Calculated properties

aqueous cleavage of the Si-Si bond of SiH(OSiH3)2-SiH3 (a cluster model of silicon's native oxide) by water (helped by H3PO4), 3 further explicit waters, etchant at 1 mol/L, associative path by ωB97M-V/C-PCM//B3LYP-D4 (remark: this method missed its lab check; the change with temperature is unreliable) => decadic logarithm of the Eyring–Polanyi rate per bond in s⁻¹ at 80 °C with etchant at 1 mol dm⁻³ -6.4, decadic logarithm of the Eyring–Polanyi rate per bond in s⁻¹ at 160 °C with etchant at 1 mol dm⁻³ -4.8
hydroxylated monoclinic HfO2(-111) with 2.3 terminal and 2.3 bridging OH/nm², reaction Ni(CO)4 → Ni(CO)3* + CO (neutral ligand's displacement), 1.31 nm² cell by r2SCAN+rVV10 (remark: not checked against measurements) => precursor-state adsorption energy before reaction (negative = bound) -0.82 eV, E(separated products) − E(separated reactants) 0.27 eV, reaction energy at the most stable site found, from separated reactants to separated products 0.18 eV, reaction energy from separated reactants to adsorbed products, before desorption -0.34 eV, desorption energy of the gas-phase product 0.61 eV
a 2-atom Sn cluster on Mo(110), with half a layer of O in threefold hollows (2×1), lowest form found, unreacted with the surface by PBEsol (remark: the same calculation in r2SCAN+rVV10 missed its lab check) => average adatom–adatom binding energy per atom of the cluster, isolated-adatom reference (positive = attractive) 0.02 eV, energy cost of splitting off one atom as an isolated adatom 0.04 eV
α-cristobalite SiO2(101) with 4.9 NH2 per nm², etch step (*O)2SiF2 + HF(g) + H2O(g) → (*O)SiF3 + *OH + H2O(g) (HF breaking the Si-O back bond, with H2O as the proton's relay; once the site has reacted with 1 HF), 1.63 nm² cell by r2SCAN+rVV10 (remark: the surface is metastable, as it has a lower form) => ZPE(TS) − ZPE(adsorbed reactant) -0.04 eV, transition-state ZPVE relative to that of the separated reactants 0.15 eV, zero-point energy correction to the co-adsorption energy of the two reactant molecules 0.18 eV, zero-point contribution to ΔE_rxn from separated reactants to separated products 0.11 eV
amorphous indium gallium zinc oxide with an atomic ratio of In:Ga:Zn = 1:4:1, In atom (bonded to 5 O; to 6 O without the defect; 2.72 Å from the defect) at an O vacancy holding one H (charge +1; as H on metal; the missing O was bonded to 1 In, 1 Ga and 1 Zn; nearest metals Ga at 2.1 Å, Zn at 2.1 Å, In at 2.7 Å, Ga at 2.7 Å and Zn at 3.1 Å) by HSE06 on r2SCAN geometries (remark: such values missed their lab check, which had only other elements; a learned potential made the glass) => ¹¹⁵In nuclear quadrupole coupling constant (C_Q) 221 MHz
amorphous Al2O3 on amorphous SiO2, O atom (bonded to 3 Al at 1.80 to 2.09 Å; 3.9 Å from the defect's centre; 2.7 Å into the amorphous Al2O3 from the interface) at interstitial H (charge +1; 0.1 Å into the amorphous Al2O3 from the interface) in a stack by PBEsol ΔSCF on HSE06 geometries (remark: atoms' shifts narrowly missed their lab check; one small model of the interface; includes a wider rearrangement of the stack) => O 1s XPS peak shift toward higher binding energy from the average position inside the amorphous Al2O3 before the defect is introduced 0.56 eV, initial-state contribution to the O 1s core-level shift relative to the mean line position inside defect-free amorphous Al2O3 0.76 eV, final-state shift ΔEFS(O 1s) vs. the mean line inside a-Al2O3 without the defect -0.20 eV
heavily C-doped InN (P6₃mc) at a doping level of 4.5×10²⁰ cm⁻³ (1.39% of In replaced), periodic array of neutral dopants, at the undoped r2SCAN lattice, site symmetry m by r²SCAN (remark: not checked against measurements) => (c − c₀)/c₀ expected on cell optimisation -0.347 %, fractional change in lattice spacing normal to c if the supercell were relaxed -0.092 %, linear lattice strain per unit dopant concentration -3.97 Å3
the reaction 5 MoH2Cp2(g) + 3 SiH3N(CH3)2(g) → Mo5Si3(s) + 10 CpH(g) + 3 CH3NCH2(g) + 6 H2(g) by ωB97M(2) with measured sublimation enthalpies and rev-vdW-DF2's formation energy of the solid (remark: the same calculation in ωB97M-V missed its lab check) => enthalpy of reaction at 298 K 2.02 eV
a shorted capacitor of wurtzite Zn0.67Mg0.33O (0001) between N-ended MoN(0001) electrodes, 8 cation planes thick, ordered alloy with zigzag chains of the rarer cation, NiAs-type MoN strained to fit the film, abrupt single-domain model, planes counted from the interface that the polarization points away from by r2SCAN+rVV10 (remark: not checked against measurements; an electrode reconstructed) => layer-averaged cation Bader charge (cation layer 1) 1.46 e, layer-averaged cation Bader charge (cation layer 2) 1.44 e, layer-averaged cation Bader charge (cation layer 3) 1.41 e, layer-averaged cation Bader charge (cation layer 4) 1.41 e, layer-averaged cation Bader charge (cation layer 5) 1.41 e, layer-averaged cation Bader charge (cation layer 6) 1.41 e
bare tetragonal W2N(001), of the β-Mo2N type, in the lower form that is left once adsorbed OH is removed by r2SCAN+rVV10 (remark: the clean slab may have lower forms; the surface is metastable, as it has a lower form) => work function Φ 3.88 eV
transition state in the aqueous oxidation of the Ge-Ge bond of GeH3-GeH3 (a cluster model of germanium) by H2O2 with HCl, 3 further explicit waters, etchant at 1 mol/L, its parts already together, one-step oxidation; at this point: 2 Ge-O bonds form, Ge-Ge breaks, O-O breaks and H transfer by ωB97M-V/SMD//B3LYP-D4 (remark: probably too high, as this functional overestimates saddles with a long O-O bond) => Wiberg index of the scissile Ge–Ge bond to the leaving group 0.73, IAO partial charge of the central Ge 0.36 e, leaving Ge atom charge (IAO) 0.36 e, Wiberg index of the developing Ge···O bond 0.21
thermal ALD of Rh on Rh(100) using Rh(acac)(CO)2 and HCOOH, doses: 10 Pa for 2 s then 100 Pa for 10 s, with 5 s purges, acac: acetylacetonate by a mean-field microkinetic model on r2SCAN+rVV10//rev-vdW-DF2 (worse than guessing on published processes) (remark: this model missed its lab check; the model has no sink for the precursor's carbon, so any that stays limits growth; saturation is unsure, as dense layers rebuild the surface; self-limited growth, with solid C favoured) => net areal density of Rh atoms added per cycle at 400 °C 2.9 atoms/nm²
4H-SiC(0001), with one H on each top Si atom, recoil ejection of SiH from the surface, kick along the outward normal to the group SiH as a whole, which has 3 Si-C bonds to the surface and whose Si lies 1.49 Å below the highest atom, 0.98 nm² cell at 0 K, one trajectory after a recoil of 13.21 eV by r2SCAN molecular dynamics => SiH displacement along the outward normal at t = 5.9 fs 0.54 Å, SiH displacement along the outward normal at t = 12.59 fs 1.06 Å, SiH displacement along the outward normal at t = 21.03 fs 1.54 Å, SiH displacement along the outward normal at t = 34.53 fs 2.02 Å, SiH displacement along the outward normal at t = 54.03 fs 2.51 Å, SiH displacement along the outward normal at t = 76.53 fs 3.01 Å
silver replacing one titanium atom 4.2 Å below the silicon-terminated (021) face of C49-TiSi2, axes a < c < b by rev-vdW-DF2 (remark: the real surface would probably be partly covered by its own adatoms) => h_Ag above the clean-surface top atomic plane -4.03 Å, displacement Δr of Ag from its nominal lattice site 0.23 Å, r(Ag–nearest Si) 2.57 Å, QTAIM charge of Ag -0.22 e, greatest distance moved by a host atom 0.15 Å
amorphous indium gallium zinc oxide with an atomic ratio of In:Ga:Zn = 1:1:4, random O atom, defect-free by r2SCAN with half a core hole (remark: such values missed their lab check; a learned potential made the glass) => center of gravity of the O K-edge absorption from 528 to 548 eV (mean of 48 sites, 1 eV broadening, energy scale calibrated to the measured ZnO peak) 538.84 eV, spectral centre of mass of the O K-edge absorption (528 to 548 eV, 1 eV smearing, calibrated using the measured peak of ZnO, minimum among 48 sites) 537.53 eV, max E_centroid across 48 sites for O K-edge XAS (528–548 eV, 1 eV broadening, calibrated on the measured ZnO peak) 539.37 eV, 1σ spread of the O K-edge absorption centroid over 48 sites 0.33 eV, site-averaged O K-edge NEXAFS centroid for the 3 atoms with a first coordination shell of 2 Ga and 1 Zn (528–548 eV window, 1 eV broadening, calibrated to the experimental peak position of ZnO) 538.92 eV
gas-phase proton-transfer reaction GaH2(C2H5) + H2 → GaH3 + C2H6 by transition-state theory with Eckart tunneling on PW6B95-D3(BJ)//ωB97X-D3(BJ) (remark: the same calculation in ωB97M-V missed its lab check on rates) => log10 k at 100 °C (high-pressure limit, k in cm³ molecule⁻¹ s⁻¹) -29.1, log10 k at 200 °C (high-pressure limit, k in cm³ molecule⁻¹ s⁻¹) -25.7, log10 k at 300 °C (high-pressure limit, k in cm³ molecule⁻¹ s⁻¹) -23.4, log10 k at 400 °C (high-pressure limit, k in cm³ molecule⁻¹ s⁻¹) -21.7